Computed values

compound	symmetry	theory	ΔE(VB1–VB2) [eV]
Ca3NbN3	#63	r²SCAN	0.00